amorphous indium gallium zinc oxide with an atomic ratio of In:Ga:Zn = 2:1:1, O atom (bonded to 2 In and 1 Zn at 1.90 to 2.15 Å), pristine, quenched model 2 by r2SCAN with semicore states (remark: such values missed their lab check; a learned potential made the glass) → ¹⁷O NMR quadrupolar coupling parameter C_Q 2.53 MHz
amorphous In-Ga-Zn oxide (In:Ga:Zn = 4:1:1), O atom (bonded to 2 In and 1 Ga; 3.88 Å from the defect) at an O vacancy (charge 0; the missing O was bonded to 1 In, 1 Ga and 2 Zn; nearest metals Ga at 1.6 Å, In at 1.7 Å, Zn at 2.4 Å, Zn at 2.5 Å and Zn at 3.5 Å) by LAK on r2SCAN geometries (remark: such values missed their lab check; a learned potential made the glass) → ¹⁷O NMR quadrupolar coupling parameter C_Q 4.57 MHz
amorphous InGaZnO4, O atom (bonded to 2 In and 1 Ga; 3.91 Å from the defect) at interstitial H (charge -1; as H on metal; nearest metals In at 1.9 Å, In at 2.0 Å, Zn at 3.3 Å, Zn at 3.3 Å and Ga at 3.3 Å) by LAK on r2SCAN geometries (remark: such values missed their lab check; a learned potential made the glass; usually not the lowest form at this charge) → ¹⁷O NMR quadrupolar coupling parameter C_Q -4.69 MHz
non-crystalline In-Zn oxide of metal composition In:Zn = 1:3, O atom (bonded to 1 In and 3 Zn; 3.68 Å from the defect) at interstitial H (charge -1; as H on metal; nearest metals Zn at 1.7 Å, Zn at 1.7 Å, Zn at 2.6 Å, In at 3.0 Å and Zn at 3.1 Å) by HSE06 on r2SCAN geometries (remark: such values missed their lab check; a learned potential made the glass; usually not the lowest form at this charge; includes a lasting rearrangement of the glass) → ¹⁷O NMR quadrupolar coupling parameter C_Q 2.84 MHz
amorphous In-Ga-Zn oxide (In:Ga:Zn = 1:1:2), O atom (of a hydroxyl; neighbours Zn at 1.95 Å (which has 4 O), Ga at 2.04 Å (5 O), In at 2.62 Å (4 O); H at 0.981 Å; 0.98 Å from the defect) at interstitial H (charge -1; as a hydroxyl; nearest metals Zn at 2.4 Å, Ga at 2.6 Å, Ga at 2.7 Å, Zn at 3.0 Å and Ga at 3.0 Å) by HSE06 on r2SCAN geometries (remark: such values missed their lab check; a learned potential made the glass; metals trap two of the electrons, and in HSE06 such forms are almost never as stable as charge +1) → ¹⁷O NMR quadrupolar coupling parameter C_Q -6.02 MHz, asymmetry ηQ of the quadrupole coupling tensor 0.75
amorphous indium gallium zinc oxide with an atomic ratio of In:Ga:Zn = 1:1:4, O atom (bonded to 1 In and 3 Zn; 3.44 Å from the defect) at interstitial H (charge +1; as a hydroxyl; nearest metals Zn at 2.4 Å, Ga at 2.5 Å, Zn at 2.7 Å, Zn at 2.7 Å and Zn at 2.7 Å) by HSE06 on r2SCAN geometries (remark: such values missed their lab check; a learned potential made the glass; includes a lasting rearrangement of the glass) → ¹⁷O NMR quadrupolar coupling parameter C_Q 2.14 MHz
non-crystalline In-Zn oxide of metal composition In:Zn = 1:2, O atom (bonded to 4 In; 2.64 Å from the defect) at an O vacancy (charge 0; the missing O was bonded to 2 In and 2 Zn; nearest metals In at 1.5 Å, Zn at 1.9 Å, In at 2.6 Å, Zn at 3.0 Å and Zn at 3.0 Å) by r2SCAN (remark: such values missed their lab check; a learned potential made the glass) → ¹⁷O NMR quadrupolar coupling parameter C_Q 3.28 MHz, asymmetry ηQ of the quadrupole coupling tensor 0.22
non-crystalline In-Zn oxide of metal composition In:Zn = 1:1, O atom (bonded to 1 In and 3 Zn; 3.61 Å from the defect) at an O vacancy (charge 0; the missing O was bonded to 4 In; nearest metals In at 1.9 Å, In at 2.1 Å, In at 2.2 Å, In at 2.4 Å and Zn at 3.5 Å) by r2SCAN (remark: such values missed their lab check; a learned potential made the glass; it may ionize in a larger cell; the sign means little, as η is near 1) → ¹⁷O NMR quadrupolar coupling parameter C_Q -3.35 MHz, asymmetry ηQ of the quadrupole coupling tensor 0.92
In2O3 (amorphous), O atom (bonded to 4 In at 2.06 to 2.45 Å) (the lower in coupling of 2 such), pristine, quenched model 2 by HSE06 on r2SCAN geometries (remark: such values missed their lab check; a learned potential made the glass) → ¹⁷O NMR quadrupolar coupling parameter C_Q 1.41 MHz
non-crystalline In-Ga oxide of metal composition In:Ga = 1:5, O atom (bonded to 1 In and 2 Ga; 2.39 Å from the defect) at interstitial H (charge -1; as a hydroxyl; nearest metals Ga at 2.4 Å, Ga at 2.4 Å, In at 2.5 Å, In at 2.6 Å and Ga at 3.0 Å) by r2SCAN (remark: such values missed their lab check; a learned potential made the glass; metals trap two of the electrons, and in HSE06 such forms are almost never as stable as charge +1) → ¹⁷O NMR quadrupolar coupling parameter C_Q 6.44 MHz, asymmetry ηQ of the quadrupole coupling tensor 0.08
amorphous indium gallium zinc oxide with an atomic ratio of In:Ga:Zn = 1:2:1, O atom (bonded to 1 In and 2 Ga; 2.04 Å from the defect) at interstitial H (charge +1; as a hydroxyl; nearest metals Ga at 2.5 Å, In at 2.7 Å, Zn at 2.7 Å, In at 2.9 Å and Ga at 2.9 Å) by LAK on r2SCAN geometries (remark: such values missed their lab check; a learned potential made the glass) → ¹⁷O NMR quadrupolar coupling parameter C_Q 3.28 MHz
non-crystalline In-Ga oxide of metal composition In:Ga = 1:2, O atom (bonded to 1 In and 3 Ga at 1.88 to 2.34 Å), pristine, quenched model 1 by r2SCAN with semicore states (remark: such values missed their lab check; a learned potential made the glass) → ¹⁷O NMR quadrupolar coupling parameter C_Q -2.98 MHz